Ba4Cu8SnBiAs6 [I-42m], on the lattice of Ba4Ag8SnBiAs6 by DFT-r2SCAN -> mean distance to the nearest neighbour 2.856 Å, mean distance from the Cu site to its first shell of neighbours 2.738 Å
In2Sn2O5 [P-3m1], fixed In2Zn2O5 cell by r2SCAN+rVV10 -> mean distance to the nearest neighbour 2.193 Å, mean distance from the Sn site to its 6 nearest neighbours 2.381 Å
hexagonal palladium monotelluride, shear strain of +0.75% between the [1-100] and [0001] directions by DFT-r2SCAN -> mean distance to the nearest neighbour 2.801 Å, shortest distance from Te to its first shell of neighbours 2.799 Å, longest distance from Te to its first shell of neighbours 2.818 Å
La2Pd2Ag [Cmmm], fixed La2Ni2Ag cell by DFT-PBEsol -> mean distance to the nearest neighbour 2.723 Å, mean distance from the Pd site to its 9 nearest neighbours 2.867 Å